Calculated properties

Crystal  System  Method  net spin magnetization summed over all C sites [electrons]  net spin magnetization summed over all O sites [electrons]  net spin magnetization summed over all P sites [electrons]  net spin magnetization summed over all Si sites [electrons]
4H-SiC  oxygen–phosphorus defect pair (OC–PSi), 4H polytype, C(h) and Si(k) sites, q = +2, S = 1/2, symmetry ~Cs  r²SCAN on HSE06 geometries  0.26  0.09  0.50  0.16